DFT results

DFT (PBEsol) gives Ag2Li2MoO4 in C2/m a density of 5.976 g cm⁻³, a mean NN distance of 2.005 Å, a cell parameter a of 12.09 Å, a unit cell dimension b of 2.883 Å, a cell parameter along the c axis of 8.518 Å and a lattice parameter β (conventional cell) of 133.2 degrees.

MACE-MPA-0 (machine-learned potential) gives Ni$_{3}$PtSi$_{2}$ in P$\bar{6}$m2, no. 187 (remark: without LO-TO splitting) a top zone-centre optical mode of 368 cm^-1.

HSE06+D3 gives NbSI$_{2}$ in C2, no. 5 (in the unit cell of NbSBr$_{2}$) a calculated lowest direct band-gap energy E$_{dir}$ of 1.727 eV.

DFT (PBEsol) predicts that Sn$_{2}$Sc$_{6}$As in P$\bar{6}$2m, no. 189 has an electronic density of states near the Fermi level (within about 0.2 eV) of 1.442 states/eV per atom, a Hill shear modulus of 43.15 GPa, an E$_{Hill}$ of 110.1 GPa, a C11 of 147.1 GPa, a C12 of 45.77 GPa and a C13 of 65.90 GPa.